Computed values

When the reaction Zn-O-H* + ZrCl4 → Zn-O-ZrCl3* + HCl (next cycle's ligand exchange; following O-H* + ZnMe2 → O-ZnMe* + CH4 and then O-ZnMe* + H2O → O-Zn(OH)* + CH4; the grafted Zn is bonded to one O and one OH of the surface) on hydroxylated α-cristobalite SiO2(101) (single silanols, 4.9 OH/nm²) (1.63 nm² supercell) is calculated with r2SCAN+rVV10 (remark: this method missed its lab check on barriers), the forward barrier from the adsorbed state is 1.23 eV, the ΔE‡ relative to separated reactants is -0.67 eV, the Ea,rev (from adsorbed products) is 0.24 eV and the overall energy barrier including desorption (largest rise from any state to a subsequent one) is 1.47 eV.
When NH2 adsorbed on Cu(100), with half a layer of Cl in fourfold hollows (c(2×2)) (coverage 0.99 per nm², intact) is calculated with RPBE (remark: not checked against measurements; a bond of the surface opens), the ΔE_ads (negative means binding) is -0.81 eV.
When the etch step Cl2(g) → Cl (on a further Ge) + Cl (on the site's own Ge and its neighbour Ge), with the surface's Ge-Ge and Ge-Ge parted (the first reaction of Cl2 near the Ge-Ge back bond of (*Ge)(*GeH)2GeCl) on Ge(110), with one H on each top Ge atom (1.36 nm² cell) is calculated with r2SCAN+rVV10, the Cl-Cl distance at the transition state, a bond that the reaction breaks is 2.33 Å and the lower bound on the imaginary frequency of the transition state is 81 1/cm.
We ran PBEsol on r2SCAN geometries on Bi diffusing by the vacancy mechanism in titanium silicon carbide (Ti3SiC2) [P6_3/mmc, no. 194] (Si-site substitutional–vacancy pair, vacancy also on the Si site) (remark: not checked against measurements) and found that its Eb(solute–vacancy), with Eb > 0 for attraction is 0.13 eV.
We ran HISS on a defect pair of an Al atom occupying a Ga lattice site and a N vacancy defect in wurtzite gallium nitride (spin magnetic moments of 1 and 0 μB in charge states +2 and +1, respectively) (remark: one charge is never the lowest (negative U); the pair isn't bound at some charges; such values missed their lab check) and found that its vertical optical emission energy, conduction band to defect, charge +2 before capture is 2.09 eV and its optical ionization energy (vertical) for hole detrapping from charge +2 is 1.97 eV.
When a defect pair of B at a substitutional site and a monovacancy in diamond (carbon) (spin magnetic moments of 2 and 1 μB in charge states -1 and -2, respectively) is calculated with DD-r2SCAN (remark: the pair isn't bound at some charges), the configuration-coordinate difference ΔQ between the q = -1 and q = -2 equilibrium geometries is 0.58 amu^½ Å and the largest single-atom relaxation between charge states -1 and -2 is 0.11 Å.
We ran r2SCAN on V_O in a-In-Hf-O (In:Hf = 5:1) (Fermi level at the conduction band edge, relative to ½O2) (remark: a learned potential made the glass; not checked against measurements) and found that its standard deviation of the defect formation energy across sites (q = +2) is 0.56 eV.
We ran RPBE + transition-state theory with a kT/h prefactor on a threefold-coordinated C atom with one dangling bond and three Si neighbours, near the interface between Al2O3 and 4H-SiC(0001) (0.9 Å into the 4H-SiC from interface 2, the C face, (000-1), of 4H-SiC against Al2O3, total charge 0, reaction: C-H → bare C + H in a nearby bond) (remark: one path at one site in one model; may include a change elsewhere in the stack; the same calculation in HSE06 missed its lab check) and found that its log10 kf (kf in s⁻¹, ZPE-corrected) at 125 °C is -22.5, its log10 kf (kf in s⁻¹, ZPE-corrected) at 400 °C is -7.8, its decadic logarithm of the ZPVE-corrected rate constant of the reverse reaction in s⁻¹ at 125 °C is 6.6 and its decadic logarithm of the ZPVE-corrected rate constant of the reverse reaction in s⁻¹ at 400 °C is 9.4.